Simulation summary

1. ordered NiGe0.5Si0.5(001) slab [P2_1/m], slab thickness = 17.0 Å: LDA N(E) within ~0.2 eV of EF 0.353 states/eV per atom